r²SCAN gives SnZnCu₂Te₂S₂ (C2) a λ (r2SCAN, 0.1 holes/atom) of 0.25, a r2SCAN logarithmically averaged phonon energy ħω_log at a doping of 0.1 holes per atom of 11.8 meV, a r2SCAN-based critical temperature for superconductivity in anisotropic theory under p-type doping of 0.1 holes per atom of 0.0 K and a superconducting critical temperature Tc at a hole concentration of 0.1 per atom in r2SCAN of 0.0 K.
r²SCAN predicts that GaHg₂AgTe₄ (I-42m) has a λ (r2SCAN, 0.1 holes/atom) of 0.32, a r2SCAN logarithmically averaged phonon energy ħω_log at a doping of 0.1 holes per atom of 5.7 meV, a r2SCAN-based critical temperature for superconductivity in anisotropic theory under p-type doping of 0.1 holes per atom of 0.0 K and a superconducting critical temperature Tc at a hole concentration of 0.1 per atom in r2SCAN of 0.0 K.
r²SCAN gives ordered In₀.₈₇₅Al₀.₁₂₅As (F-43m) a λ (r2SCAN, 0.1 holes/atom) of 0.29, a r2SCAN logarithmically averaged phonon energy ħω_log at a doping of 0.1 holes per atom of 11.1 meV, a r2SCAN-based critical temperature for superconductivity in anisotropic theory under p-type doping of 0.1 holes per atom of 0.0 K and a superconducting critical temperature Tc at a hole concentration of 0.1 per atom in r2SCAN of 0.0 K.
r²SCAN predicts that Ag2BeSiTe4 (I-4) has a λ (r2SCAN, 0.1 holes/atom) of 0.49, a r2SCAN logarithmically averaged phonon energy ħω_log at a doping of 0.1 holes per atom of 7.9 meV, a r2SCAN-based critical temperature for superconductivity in anisotropic theory under p-type doping of 0.1 holes per atom of 0.9 K and a superconducting critical temperature Tc at a hole concentration of 0.1 per atom in r2SCAN of 0.8 K.
r²SCAN predicts that chalcopyrite GaAgSe₂ has a λ (r2SCAN, 0.1 holes/atom) of 0.37, a r2SCAN logarithmically averaged phonon energy ħω_log at a doping of 0.1 holes per atom of 8.6 meV, a r2SCAN-based critical temperature for superconductivity in anisotropic theory under p-type doping of 0.1 holes per atom of 0.2 K and a superconducting critical temperature Tc at a hole concentration of 0.1 per atom in r2SCAN of 0.2 K.
r²SCAN gives CrN₂ (P6₃/mmc) a λ (r2SCAN, 0.1 holes/atom) of 0.48, a r2SCAN logarithmically averaged phonon energy ħω_log at a doping of 0.1 holes per atom of 53.1 meV, a r2SCAN-based critical temperature for superconductivity in anisotropic theory under p-type doping of 0.1 holes per atom of 5.9 K and a superconducting critical temperature Tc at a hole concentration of 0.1 per atom in r2SCAN of 6.0 K.
r²SCAN gives Lu₂CaTe₄ (P2/m) a λ (r2SCAN, 0.1 holes/atom) of 0.23, a r2SCAN logarithmically averaged phonon energy ħω_log at a doping of 0.1 holes per atom of 7.2 meV, a r2SCAN-based critical temperature for superconductivity in anisotropic theory under p-type doping of 0.1 holes per atom of 0.0 K and a superconducting critical temperature Tc at a hole concentration of 0.1 per atom in r2SCAN of 0.0 K.
r²SCAN predicts that Ga₄CdSb₄S (R3m) has a λ (r2SCAN, 0.1 holes/atom) of 0.44, a r2SCAN logarithmically averaged phonon energy ħω_log at a doping of 0.1 holes per atom of 12.0 meV, a r2SCAN-based critical temperature for superconductivity in anisotropic theory under p-type doping of 0.1 holes per atom of 0.8 K and a superconducting critical temperature Tc at a hole concentration of 0.1 per atom in r2SCAN of 0.8 K.
r²SCAN gives GaCd₂CuTe₄ (I-42m) a λ (r2SCAN, 0.1 holes/atom) of 0.23, a r2SCAN logarithmically averaged phonon energy ħω_log at a doping of 0.1 holes per atom of 7.2 meV, a r2SCAN-based critical temperature for superconductivity in anisotropic theory under p-type doping of 0.1 holes per atom of 0.0 K and a superconducting critical temperature Tc at a hole concentration of 0.1 per atom in r2SCAN of 0.0 K.
r²SCAN predicts that HgAg₂GeTe₄ (I-4) has a λ (r2SCAN, 0.1 holes/atom) of 0.40, a r2SCAN logarithmically averaged phonon energy ħω_log at a doping of 0.1 holes per atom of 5.6 meV, a r2SCAN-based critical temperature for superconductivity in anisotropic theory under p-type doping of 0.1 holes per atom of 0.2 K and a superconducting critical temperature Tc at a hole concentration of 0.1 per atom in r2SCAN of 0.2 K.
r²SCAN predicts that kawazulite (Bi₂Te₂Se) has a λ (r2SCAN, 0.1 holes/atom) of 0.46, a r2SCAN logarithmically averaged phonon energy ħω_log at a doping of 0.1 holes per atom of 6.1 meV, a r2SCAN-based critical temperature for superconductivity in anisotropic theory under p-type doping of 0.1 holes per atom of 0.6 K and a superconducting critical temperature Tc at a hole concentration of 0.1 per atom in r2SCAN of 0.5 K.
r²SCAN predicts that ordered Mg₀.₂Hg₀.₈S (I-4) has a λ (r2SCAN, 0.1 holes/atom) of 0.28, a r2SCAN logarithmically averaged phonon energy ħω_log at a doping of 0.1 holes per atom of 6.8 meV, a r2SCAN-based critical temperature for superconductivity in anisotropic theory under p-type doping of 0.1 holes per atom of 0.0 K and a superconducting critical temperature Tc at a hole concentration of 0.1 per atom in r2SCAN of 0.0 K.